Computed values

| Compound | Space group | Theory | Remark | E_form [eV atom⁻¹] | experiment |
|---|---|---|---|---|---|
| Li3AlGa2O6 | P-31m | MACE-MPA-0 (machine-learned potential) | - | -2.27 | - |
| Hg3Zn3Se4Te2 | Cm | LDA | doubtful: it includes the strain energy of another functional's geometry | -0.33 | - |
| Sr3NF3 | Pm-3m | LDA | - | -2.93 | - |
| scandium(III) sulfide | P21/m | r2SCAN | - | -2.19 | Sc2S3 (Fddd): formation enthalpy -1171.5 kJ/mol (298 K) |
| ordered Mg0.4Zn0.6Te | I-4m2 | r2SCAN | - | -0.75 | - |
| Zr4AuZn3 | P4/mmm | AM05 | doubtful: it includes the strain energy of another functional's geometry | -0.33 | - |
| Ga4BNP4 | Cm | LDA | doubtful: it includes the strain energy of another functional's geometry | -0.34 | - |
| TaRuCo | P63/mmc | PET-OMat-S (machine-learned potential) | - | -0.27 | - |